Calculated properties

Within DFT (r2SCAN), MgHgS2 in P3m1 is found to have a Pugh ratio (K/G) of 3.42, a longitudinal elastic wave velocity (vl) of 4.07 km s⁻¹, a vt of 1.86 km s⁻¹, a mean acoustic wave velocity of 2.10 km s⁻¹, a Debye temperature of 216 K and a minimal lattice thermal conductivity (k_min) of 0.52 W/(m·K). Ca3RhSn in #69 was studied in DFT (r2SCAN), where its interband imaginary permittivity ε″ at 3 eV equals 8.7 and its interband imaginary permittivity ε″ at 5 eV equals 5.6. Ti3GeN2 in #194 was studied in DFT (r2SCAN), where its PDOS(EF) of titanium 3d orbitals per eV per atom of Ti equals 0.69, its PDOS(EF) of germanium 4s orbitals per eV per atom of Ge equals 0.040, its PDOS(EF) of germanium 4p orbitals per eV per atom of Ge equals 0.18 and its PDOS(EF) of nitrogen 2p orbitals per eV per atom of N equals 0.088. K3TlMn2Br8 in #164 was studied in r2SCAN+U+rVV10, where its electron effective mass for density of states calculations equals 6.0 mₑ, its effective DOS Nc (T = 300 K) equals 3.7e+20 cm⁻³, its energy offset of the next same-spin conduction band equals 0.19 eV, its hole effective mass equals 4.5 mₑ, its density of states effective mass of holes equals 6.7 mₑ and its Nv at 300 K equals 4.4e+20 cm⁻³.